DFT results

| crystal | theory | shortest bond from adsorbate C to surface Ir [Å] | shortest bond from adsorbate O to surface Ir [Å] | longest C-H bond length within the adsorbate [Å] | longest C-C bond length within the adsorbate [Å] | C-O bond length within the adsorbate [Å] |
|---|---|---|---|---|---|---|
| CH₂CH(CH)O adsorbed on the Ir (211) facet | rev-vdW-DF2 | 2.05 | 2.08 | 1.11 | 1.52 | 1.45 |